Calculated properties

rMS-RPBEl run on TaW2Ru in F-43m finished: density of electronic states g(E) within roughly 0.2 eV on either side of the Fermi level = 0.699 states/eV per atom, mean magnitude of the group velocity on the Fermi surface = 4.237 10⁵ m/s
HSE06 run on Au1 Mo2 Pt1 in Cmmm, lattice fixed to that of Nb2PtAu finished: density of electronic states g(E) within roughly 0.2 eV on either side of the Fermi level = 0.773 states/eV per atom, mean magnitude of the group velocity on the Fermi surface = 3.984 10⁵ m/s
HSE06 run on Ag1 Sn1 Ti1 in F-43m (remark: not the ground state) finished: density of electronic states g(E) within roughly 0.2 eV on either side of the Fermi level = 0.893 states/eV per atom, spin polarization near the Fermi level = 92.50 %, C11 = -12.61 GPa, C12 = 145.1 GPa, C44 = 48.42 GPa, maximum site-projected spin moment = 0.970 μB
LDA run on γ'-MoC finished: density of electronic states g(E) within roughly 0.2 eV on either side of the Fermi level = 0.351 states/eV per atom
GW (G0W0 from PBEsol) run on MoP in P-6m2, +1.2% shear strain between [11-20] and [0001] finished: density of electronic states g(E) within roughly 0.2 eV on either side of the Fermi level = 0.406 states/eV per atom, mean magnitude of the group velocity on the Fermi surface = 6.258 10⁵ m/s
LDA run on Cd3 Sn1 Zn2 in P4/mmm (remark: doubtful) finished: density of electronic states g(E) within roughly 0.2 eV on either side of the Fermi level = 0.382 states/eV per atom
HSEsol run on Pt1 Rh1 V1 W1 in Pmmm, under +4.5% shear between [100] and [001] finished: density of electronic states g(E) within roughly 0.2 eV on either side of the Fermi level = 0.381 states/eV per atom, mean magnitude of the group velocity on the Fermi surface = 7.454 10⁵ m/s, total energy per atom referenced to zero strain = 17.33 meV atom⁻¹, shearing stress (τ) = 8.923 GPa
PBEsol run on In1 Ni3 in P63/mmc, uniaxially strained by -2.4% along [1-100], zero transverse strain finished: density of electronic states g(E) within roughly 0.2 eV on either side of the Fermi level = 1.123 states/eV per atom, spin polarization near the Fermi level = -37.08 %, maximum site-projected spin moment = 0.183 μB, total energy per atom referenced to zero strain = 6.067 meV atom⁻¹, uniaxial stress (tension positive) = -6.637 GPa
WC run on B1 Mn2 in I4/mcm, lattice fixed to that of Co2B finished: density of electronic states g(E) within roughly 0.2 eV on either side of the Fermi level = 1.002 states/eV per atom
PBEsol run on Cu1 Ge2 Pd1 Sr1 in I-4m2, at 16 gigapascals finished: density of electronic states g(E) within roughly 0.2 eV on either side of the Fermi level = 0.448 states/eV per atom
optB86b-vdW run on Mo4Si3Ge in C2/m finished: density of electronic states g(E) within roughly 0.2 eV on either side of the Fermi level = 0.738 states/eV per atom
HSE06 run on La4 Sc1 in R-3m, at 1 gigapascals finished: density of electronic states g(E) within roughly 0.2 eV on either side of the Fermi level = 1.117 states/eV per atom